{"formula": "Ni₂Al₃", "sg": "No. 164", "case": "vacancy-assisted Cu migration, Ni-site substitutional–vacancy pair, vacancy also on the Ni site", "xc": "PBEsol on r2SCAN geometries", "remark": "not checked against measurements", "solute-vacancy binding energy (positive if they attract) [eV]": 0.05}
{"formula": "an extra N atom in amorphous Ti37Al27C36", "case": "mean over cells, no tunneling", "xc": "PBEsol + harmonic transition-state theory on rescaled r2SCAN geometries and vibrations", "remark": "not checked against measurements; the glass itself settled at a site, which makes this unsure; a cell of the glass isn't fully settled; the settled glass's own saddles weren't calculated, which makes the barrier unsure; a most stable site has a host atom moved to another place, and a lower one may have been missed; for H in metallic glasses such barriers are mostly above the measured ones; a learned potential made the glass; may be off by several orders of magnitude", "log10 of the diffusivity in m²/s (25 °C)": -38.0, "log10 of the diffusivity in m²/s (100 °C)": -31.7, "log10 of the diffusivity in m²/s (400 °C)": -20.5}
{"formula": "NbC", "sg": "No. 225", "case": "Bi impurity, Δμ_i ≤ 0 and vacancy E_f ≥ 0 as the only bounds on the rich limits, no limits from other compounds", "xc": "optB86b-vdW on r2SCAN geometries", "remark": "the same calculation in r2SCAN missed its lab check; this route is in doubt", "equilibrium activation energy of diffusion by Nb vacancies, from its most stable site (Nb-rich) [eV]": 6.90, "equilibrium activation energy of diffusion by C vacancies, from its most stable site (Nb-rich) [eV]": 5.84, "equilibrium activation energy of diffusion by Nb vacancies, from its most stable site (C-rich) [eV]": 6.78, "equilibrium activation energy of diffusion by C vacancies, from its most stable site (C-rich) [eV]": 6.21}
{"formula": "substitutional N on an O site near the amorphous HfO₂/amorphous In₂O₃ interface", "case": "5.5 Å deep in a-In₂O₃, measured from interface 1", "xc": "TASK", "remark": "one site in one model; one charge is only metastable; the glass itself may hold the carrier; includes a wider rearrangement of the stack; an unsure charge correction; the same calculation in HSE06 missed its lab check", "transition level above valence band of amorphous In2O3 (+5/+4) [eV]": 2.50}
{"formula": "cluster of 3 Re atoms on the clean β-Si₃N₄(0001) surface", "case": "not reacted with the substrate", "xc": "r2SCAN+rVV10", "remark": "this method missed its lab check; the surface is metastable, as it has a lower form", "energy of the heaped or upright form less the flat-lying form [eV]": 2.07}
{"formula": "reaction Ta((CH3)3CN)(N(CH3)2)2(NH2)* → Ta((CH3)3CN)(N(CH3)2)2* + NH2* on N-terminated ε-TaN(10-11)", "xc": "RPBE//rev-vdW-DF2", "remark": "this method puts whole depositions too far uphill", "reaction energy (each species adsorbed separately) [eV]": -1.02}
{"formula": "gaseous YCl2(OtBu)", "case": "name: (tert-butoxo)dichloroyttrium", "xc": "binary-encounter-Bethe (BEB) theory on Hartree-Fock orbitals with an ωB97M-V threshold", "remark": "not checked against measurements", "electron-impact ionization rate coefficient (Maxwellian electrons, kT = 2 eV) [m³/s]": 3.4e-16, "electron-impact ionization rate coefficient (Maxwellian electrons, kT = 3 eV) [m³/s]": 3.4e-15, "electron-impact ionization rate coefficient (Maxwellian electrons, kT = 5 eV) [m³/s]": 2.5e-14, "electron-impact ionization rate coefficient (Maxwellian electrons, kT = 10 eV) [m³/s]": 1.4e-13}
{"formula": "cubic CaF₂", "case": "Bi replacing Ca (Bi_Ca)", "xc": "r2SCAN with HSE06 band edges", "remark": "spin-orbit coupling matters here, and is left out; an unsure finite-size correction; the host's gap may be too narrow", "transition level above valence band (-2/-3) [eV]": 8.01, "transition level below conduction band (-2/-3) [eV]": 1.43}
{"formula": "the product complex of the gas-phase ligand exchange GaF3 + SiH2I2 → GaF2I + SiH2FI", "case": "singlet", "xc": "ωB97X-D3(BJ)", "entropy at 298 K and 1 bar relative to the separated reactants [J/(mol K)]": -147.0, "Ga-I distance (additional bond between the two reactants) [Å]": 2.65, "Ga-I Mayer bond order (additional bond between the two reactants)": 0.52, "F-Si distance (additional bond between the two reactants) [Å]": 2.25, "F-Si Mayer bond order (additional bond between the two reactants)": 0.25, "total Hirshfeld charge on the first reactant's atoms [e]": -0.30}
{"formula": "an O vacancy in amorphous InGaZnO4 of low density (4.75 g/cm³)", "case": "168-atom sample no. 3", "xc": "HSE06 (relaxed in HSE06) + transition-state theory with r2SCAN prefactors", "remark": "a learned potential made the glass; not checked against measurements; the highest saddle's energy is only estimated", "log10 of the diffusivity's Arrhenius prefactor in cm²/s (charge +2, 100 to 400 °C)": 0.3}
{"formula": "4H-SiC", "sg": "P63mc", "case": "interstitial N, 4H polytype, charge -1, no free-carrier scattering, 1e20 defects/cm³, averaged over directions", "xc": "PBEsol (partly with r2SCAN force constants) + T-matrix and Boltzmann transport", "remark": "the same calculation in r2SCAN missed its lab check on dopants that give free carriers; the defect's scattering is probably a little low; from a small supercell, whose images affect the defect strongly", "lattice thermal conductivity at 200 K [W/(m K)]": 238, "lattice thermal conductivity at 400 K [W/(m K)]": 123, "lattice thermal conductivity at 600 K [W/(m K)]": 87.0}
{"formula": "SiO2 on Si(001)", "case": "Si atom (bonded to 1 Br at 2.22 Å and 3 Si at 2.32 to 2.40 Å; bonded to the added Br; 0.9 Å into the Si from the interface) at a Si dangling bond (backed by three Si, a model of the Pb1 centre) with added Br (charge 0; at the interface) in a stack", "xc": "PBEsol ΔSCF on HSE06 geometries", "remark": "atoms' shifts narrowly missed their lab check; one small model of the interface; the frozen core made Si's shifts 12% too large in test molecules", "core-level Si 2p binding-energy shift (relative to the same atom without the defect) [eV]": 0.55, "initial-state part of the Si 2p shift (relative to the same atom without the defect) [eV]": 0.63, "final-state (screening) part of the Si 2p shift (relative to the same atom without the defect) [eV]": -0.08}